{"compound": "KCeCl5", "space_group": "C2/c", "method": "r²SCAN+rVV10", "CB1–CB2 separation [eV]": 0.00, "m_h* [m0]": 6.2, "valence-band density-of-states effective mass [m0]": 8.4, "N_V (300 K) [cm⁻³]": 6.1e+20, "energy separation between the two highest valence bands [eV]": 0.01}
{"compound": "Mn3Si4", "space_group": "I4/mmm", "method": "DFT (r2SCAN)", "magnetization [T]": 0.12, "electron spin polarisation at ε_F [%]": -85}
{"compound": "Ca2BiSbO6", "space_group": "P21/m", "method": "DFT (r2SCAN)", "6s-projected electron count per Bi site in the occupied bands": 1.7, "normalized first moment of the occupied Bi 6s projected density of states about the VBM [eV]": -8.62, "6p-projected electron count per Bi site in the occupied bands": 1.3, "normalized first moment of the occupied Bi 6p projected density of states about the VBM [eV]": -5.02, "5s-projected electron count per Sb site in the occupied bands": 0.7, "normalized first moment of the occupied Sb 5s projected density of states about the VBM [eV]": -9.23}
{"compound": "CsK2CdH5", "space_group": "I4/mcm", "method": "r²SCAN + SOC", "spin splitting of the valence band [meV]": 0.00, "spin-splitting coefficient α_VB [eV Å]": 0.00, "conduction band spin-splitting energy [meV]": 0.00, "coefficient α of the linear-in-k spin splitting in the conduction band [eV Å]": 0.00}